When Cu3Au-type LiAu$_3$ is calculated with GGA-PBE, the net magnetic moment μ is 0.00 μB per atom. When delafossite YCuO2 (space group R-3m) is calculated with r²SCAN, the net magnetic moment μ is 0.00 μB per atom.